Calculated properties

Calculations on the reaction of NbCl₂F₃ with HCl to form NbCl₃F₂ and HF in the gas phase with r2SCAN-D4//ωB97X-D3(BJ) (remark: the same calculation in ωB97M-V missed its lab check on activation energies; the saddle lies below the separated products) yield an activation enthalpy ΔH‡ at 298 K for the singlet pathway from isolated reactants of 12.0 kJ mol⁻¹.
With HSE06 hybrid DFT, we obtain for the F_N-Zn_Ga complex in wurtzite gallium mononitride (No. 186) (charge 0, spin 1/2, about C1 symmetry, nucleus: F with 2 Ga at 1.98 to 1.99 Å and 1 Zn at 2.20 Å, part of the defect, 2.64 Å from the atom with the most spin) (remark: this charge is never the stable one; in a test radical the isotropic part was over 25% off the all-electron value) a smallest-magnitude ¹⁹F HFC tensor principal component of 1248 MHz, a ¹⁹F hyperfine A-tensor eigenvalue with the second-largest absolute value of 1253 MHz, a principal value of A(¹⁹F) with the largest magnitude of 1519 MHz and a core contribution to the ¹⁹F Fermi-contact hyperfine coupling of -30.7 MHz.